Computed values

crystal, space group, method, E_form [eV per atom]
cubic lutetium rhodium boride LuRh3B, "Pm-3m, #221", r2SCAN, -0.85